{"formula": "MnF3 (manganic fluoride)", "sg": "P21/c", "xc": "r2SCAN+U", "highest magnetic moment on any atom [μB]": 3.31, "saturation magnetic polarisation Js [T]": 0.92, "min(E_non-FM) − EFM [meV per magnetic atom]": 3, "measured": "MnF3 (monoclinic, C2/c): ordered moment = 4 μB (for Mn, 4.2 K)"}
{"formula": "NiCdK2F6", "sg": "Fm-3m", "xc": "r2SCAN meta-GGA", "highest magnetic moment on any atom [μB]": 1.71, "saturation magnetic polarisation Js [T]": 0.00, "min(E_non-FM) − EFM [meV per magnetic atom]": -6}